r²SCAN shifted to the HSE06 gap gives monoclinic HgK₃F₇ in Cm, monoclinic a theoretical E_onset − Eg of 0.10 eV, a photon energy hν at the 10 per micron onset of direct absorption of 1.47 eV, a 589 nm absorption coefficient due to k-conserving transitions of 0.00 per μm and a η_max of an ideal 0.5 μm thick solar cell (direct transitions only) of 21.3 %.

r²SCAN shifted to the HSE06 gap gives tetragonal PtPd₃S₄ in P4₂/m, tetragonal a theoretical E_onset − Eg of 0.41 eV, a photon energy hν at the 10 per micron onset of direct absorption of 1.66 eV, a 589 nm absorption coefficient due to k-conserving transitions of 28 per μm and a η_max of an ideal 0.5 μm thick solar cell (direct transitions only) of 20.0 %.